First-principles data

Crystal; Symmetry; Method; Remark; Result
Sr2Rh5B2; R-3m; r2SCAN meta-GGA; -; "mean Bader charge (Sr) 1.31 e; mean Bader charge (Rh) -0.53 e; mean Bader charge (B) 0.02 e"
ScNb2Ru3; P4/mmm; r2SCAN meta-GGA; -; "mean Bader basin volume (Sc) 9.9 Å³; mean Bader basin volume (Nb) 13.2 Å³; mean Bader basin volume (Ru) 19.8 Å³"
La2Pt4Zn3Ge; P-4m2; r2SCAN meta-GGA; elastically unstable; "elastic constant (C11) 156 GPa; elastic constant (C12) 66.0 GPa; elastic constant (C13) 121 GPa; elastic constant (C33) 160 GPa; elastic constant (C44) 15.8 GPa; elastic constant (C66) -23.8 GPa"
C26H26Br2O2P2; P-1; r2SCAN+rVV10; -; "electron mass (at 6° from c) 2.7 m_e; electron mass (at 4° from the normal to the ac plane) 3.4 m_e; electron mass (at 5° from a) 20 m_e"
IrPdSi; Pnma; r2SCAN meta-GGA; -; states at Fermi level with spin-orbit coupling 0.52 per eV per atom
Cu3NiCr8Se16; R3m; r2SCAN meta-GGA; -; volume 20 Å³ per atom
LaPd2Zn5; Immm; r2SCAN meta-GGA; -; "mean Bader charge (La) 1.56 e; mean Bader charge (Pd) -0.96 e; mean Bader charge (Zn) 0.07 e"
HfCuGa; P6_3mc; r2SCAN meta-GGA; -; volume 16 Å³ per atom
C18H12N2O4Zn; P-1; r2SCAN+SOC; -; "valence spin splitting 0.00 meV; valence spin splitting coefficient α 0.00 eV Å; conduction spin splitting 0.00 meV; conduction spin splitting coefficient α 0.00 eV Å"
TlAm2F8; C2/m; r2SCAN meta-GGA; -; net moment 0.0 μB per atom
MgGe(PO4)2; C2/m; r2SCAN meta-GGA; -; distance to the next valence band 0.51 eV
Nb4Sn2CN; P-3m1; r2SCAN meta-GGA; -; volume 16 Å³ per atom
Fe2Pd6Al; Fmmm; r2SCAN meta-GGA; -; "magnetisation 0.71 T; spin polarisation at Fermi level -45 %"
Pa2RhC2; I4/mmm; r2SCAN meta-GGA; -; "permittivity at 633 nm (ε1) 13; permittivity at 633 nm (ε2) 19"
CaGdAgF6; P-6; r2SCAN meta-GGA; -; volume 13 Å³ per atom
MoPd3Cu2; P4/mmm; r2SCAN meta-GGA; -; resistivity times mean free path along worst axis 10.9 ×10⁻¹⁶ Ω m²
Y4BiAsTe2; P2/m; r2SCAN+rVV10; -; states at Fermi level with spin-orbit coupling 0.41 per eV per atom
La6Rh2N; P21/c; r2SCAN meta-GGA; -; "mean Bader basin volume (La) 28.0 Å³; mean Bader basin volume (Rh) 32.9 Å³; mean Bader basin volume (N) 15.1 Å³"
Rb2TiHF7; P2_1/m; r2SCAN meta-GGA; -; "mean Bader charge (Rb) 0.93 e; mean Bader charge (Ti) 2.54 e; mean Bader charge (H) 0.75 e; mean Bader charge (F) -0.74 e"
Mn2Rh5GeB2; P4/mbm; r2SCAN meta-GGA; -; "nearest neighbours (Rh–B) 2.15 Å; nearest neighbours (Rh–Ge) 2.54 Å; nearest neighbours (Mn–B) 2.62 Å"
U2SbN2; I4/mmm; r2SCAN meta-GGA; -; "reflectance (450 nm) 43 %; reflectance (550 nm) 44 %; reflectance (633 nm) 42 %; reflectance (650 nm) 42 %"
CuScSnS3; Cmc2_1; r2SCAN meta-GGA; -; mean electron mass 0.85 electron masses
Ti2VIr2CuAl2; P-4m2; r2SCAN meta-GGA; -; "electrons per atom (filled shells, Cu 3d) 9.7; band centre from the Fermi level (filled shells, Cu 3d) -3.42 eV; electrons per atom (filled shells, Al 3p) 2.6; band centre from the Fermi level (filled shells, Al 3p) -3.56 eV"
C16H13ClO2; P2_1; r2SCAN+rVV10; -; "mean Bader basin volume (C) 10.3 Å³; mean Bader basin volume (H) 6.2 Å³; mean Bader basin volume (O) 14.6 Å³; mean Bader basin volume (Cl) 31.1 Å³"